Simulation summary

Hf₀.₅Zr₀.₅O₂:Gd (12.5 cat%) in the monoclinic P21/c phase with compensating V_O on 3.12% of sites, clamped to the polar phase's (111) plane at +2% biaxial strain, in its own lowest orientation, one quasi-random Hf14Zr14Gd4O62 cell by DFT (PBEsol) (remark: not checked against measurements) → smallest of the three pseudocubic lattice parameters 5.016 Å, intermediate axis length of the pseudocubic unit cell 5.151 Å, pseudocubic long-axis length 5.341 Å
monoclinic (P21/c) HfO2 with Gd on 6.25% of the cation sites, Ti on 3.12% of the cation sites and compensating vacancies on 1.56% of the O sites, stress-free, one quasi-random Hf29Gd2TiO63 cell by r²SCAN+rVV10 (remark: not checked against measurements) → smallest of the three pseudocubic lattice parameters 5.123 Å, intermediate axis length of the pseudocubic unit cell 5.193 Å, pseudocubic long-axis length 5.272 Å
Ce-doped antipolar orthorhombic Pbca HfO₂ with 18.8% of the cation sites occupied by Ce, stress-free, one quasi-random Hf26Ce6O64 cell by r²SCAN+rVV10 → smallest of the three pseudocubic lattice parameters 5.091 Å, intermediate axis length of the pseudocubic unit cell 5.130 Å, pseudocubic long-axis length 5.276 Å
polar Pca2₁ ZrO₂ containing Ca on 3.12% of cation sites together with compensating O-site vacancies on 1.56% of O sites, clamped to the polar phase's (001) plane at +3% biaxial strain, in its own lowest orientation, one quasi-random Zr31CaO63 cell by DFT-LDA (remark: not checked against measurements) → smallest of the three pseudocubic lattice parameters 4.916 Å, intermediate axis length of the pseudocubic unit cell 5.171 Å, pseudocubic long-axis length 5.370 Å
P42/nmc tetragonal ZrO₂ containing 6.25% silicon and 6.25% titanium on the metal sites, stress-free, one quasi-random Zr28Si2Ti2O64 cell by HSE06 hybrid DFT (remark: not checked against measurements; the tetragonal cell is distorted, and is tetragonal only on average) → smallest of the three pseudocubic lattice parameters 5.026 Å, intermediate axis length of the pseudocubic unit cell 5.056 Å, pseudocubic long-axis length 5.249 Å
antipolar Pbca phase of ZrO₂ with Sc substituted on 6.25% of the cation sites and 1.56% of the O sites vacant for charge compensation, clamped to the polar phase's (001) plane at -3% biaxial strain, in its own lowest orientation, one quasi-random Zr30Sc2O63 cell by DFT (PBEsol) (remark: not checked against measurements) → smallest of the three pseudocubic lattice parameters 4.898 Å, intermediate axis length of the pseudocubic unit cell 5.089 Å, pseudocubic long-axis length 5.290 Å
antipolar Pbca phase of ZrO₂ with Y substituted on 6.25% of the cation sites and 1.56% of the O sites vacant for charge compensation, clamped to the polar phase's (111) plane at 0% biaxial strain, in its own lowest orientation, one quasi-random Zr30Y2O63 cell by DFT-LDA (remark: not checked against measurements) → smallest of the three pseudocubic lattice parameters 5.009 Å, intermediate axis length of the pseudocubic unit cell 5.062 Å, pseudocubic long-axis length 5.216 Å
antipolar Pbca phase of ZrO₂ with Er substituted on 12.5% of the cation sites and 3.12% of the O sites vacant for charge compensation, stress-free, one quasi-random Zr28Er4O62 cell by DFT (PBEsol) (remark: not checked against measurements) → smallest of the three pseudocubic lattice parameters 5.079 Å, intermediate axis length of the pseudocubic unit cell 5.122 Å, pseudocubic long-axis length 5.246 Å
antipolar orthorhombic (Pbca) HfO2 with Ba on 3.12% of the cation sites and compensating vacancies on 1.56% of the O sites, clamped to the polar phase's (001) plane at -1% biaxial strain, in its own lowest orientation, one quasi-random Hf31BaO63 cell by DFT (PBEsol) (remark: not checked against measurements) → smallest of the three pseudocubic lattice parameters 4.970 Å, intermediate axis length of the pseudocubic unit cell 5.102 Å, pseudocubic long-axis length 5.196 Å
ZrO₂:Ca (6.25 cat%) in the monoclinic P21/c phase with compensating V_O on 3.12% of sites, clamped to the polar phase's (111) plane at +2% biaxial strain, in its own lowest orientation, one quasi-random Zr30Ca2O62 cell by DFT (PBEsol) (remark: not checked against measurements) → smallest of the three pseudocubic lattice parameters 4.999 Å, intermediate axis length of the pseudocubic unit cell 5.138 Å, pseudocubic long-axis length 5.330 Å
polar Pca2₁ ZrO₂ containing Gd on 6.25% of cation sites together with compensating O-site vacancies on 1.56% of O sites, clamped to the polar phase's (001) plane at +1% biaxial strain, in its own lowest orientation, one quasi-random Zr30Gd2O63 cell by DFT-LDA (remark: not checked against measurements) → smallest of the three pseudocubic lattice parameters 5.014 Å, intermediate axis length of the pseudocubic unit cell 5.093 Å, pseudocubic long-axis length 5.268 Å
monoclinic (P21/c) Hf0.5Zr0.5O2 with S on 3.12% of the anion sites, stress-free, one quasi-random Hf16Zr16O62S2 cell by r²SCAN+rVV10 (remark: not checked against measurements) → smallest of the three pseudocubic lattice parameters 5.126 Å, intermediate axis length of the pseudocubic unit cell 5.229 Å, pseudocubic long-axis length 5.263 Å